Computed values

- CH4 on hydroxyl-covered α-Al2O3 (1-102) with μ1-OH and bridging OH densities of 4.1 and 4.1 nm⁻², respectively, coverage 0.82 per nm², intact: rev-vdW-DF2//r²SCAN+rVV10 (remark: not checked against measurements) ΔE_ads (negative means binding) -0.17 eV
- wurtzite zinc oxide (P6_3mc), zinc vacancy paired with an oxygen vacancy, net spin 1 μB at charge +1 and 0 μB at charge 0: HISS + one-dimensional multiphonon theory with HSE06 coupling (remark: other routes probably dominate; such values missed their lab check badly, and real capture can be far faster) direct non-radiative multiphonon capture cross-section for electrons at room temperature, defect initially in charge state +1 1.1e-20 cm²
- gas-phase dissociative electron attachment e⁻ + BH(iPr)2 → BH(iPr) + iPr⁻: PBE0-D3(BJ)//ωB97X-D3(BJ) (remark: not checked against measurements) thermodynamic threshold energy at 0 K 4.37 eV
- substitutionally W-doped Zn2SnO4 (P4122) (12.5% of Zn sites, 3.1×10²¹ cm⁻³), periodic array of neutral dopants, site beside 6 O, at the undoped r2SCAN lattice, site symmetry 2, no spin-orbit coupling: TASK on r²SCAN geometries (remark: not checked against measurements; the valence band edge is ill-defined) mean energy of the minority-spin W d level in the conduction band above the valence band edge 6.11 eV, lowest energy of the minority-spin W d-like level lying in the conduction band, measured from the valence-band maximum 5.28 eV, top of the minority-spin-channel W d band inside the conduction band, referenced to the VBM 6.65 eV, electron occupancy of the spin-down (minority) W d level in the conduction band 0.0 %, W projection of the minority-spin W d-like band in the CB 55 %